DFT results

Calculations on the reaction MoCp(CO)2(NO)* + O* → Mo(cyclo[CCHCHCHCH])(CO)2(NO)* + OH* on Mo(111) with harmonic transition-state theory on optB88-vdW//rev-vdW-DF2 (remark: the same calculation in rev-vdW-DF2 missed its lab check on barriers; an adsorbate's ring lies on the surface, and has nearly left its metal; further bonds break past the saddle) yield a lg(kf/s⁻¹) at 200 °C, site-normalised, unit coverages of 1.1, a lg(kf/s⁻¹) at 300 °C, site-normalised, unit coverages of 3.1 and a lg(kf/s⁻¹) at 400 °C, site-normalised, unit coverages of 4.6.